First-principles data

compound & system & theory & remark & activation barrier for ferroelectric switching [meV per formula unit] & ΔE between final and initial polarization states, E_final − E_initial, with dopants kept on their original sites [meV per formula unit] & spontaneous polarisation along c, taken as half the switched charge [μC cm⁻²] \\
\hline
wurtzite-structure AlN alloyed with In at 25% cation-site occupancy, In atoms filling entire columns along c & stress-free conditions, Al₃₆In₁₂N₄₈ computational cell, concerted polarization reversal of the whole cell via the layered hexagonal geometry & DFT (r2SCAN) & not checked against measurements & 368.4 & -0.1 & 126.8 \\
defective WZ ZnO with an uncompensated vacancy fraction of 6.25% on the O sublattice & stress-free conditions, Zn₄₈O₄₅ computational cell, concerted polarization reversal of the whole cell via the layered hexagonal geometry & DFT (PBEsol) & not checked against measurements & 133.1 & 0.0 & 87.1 \\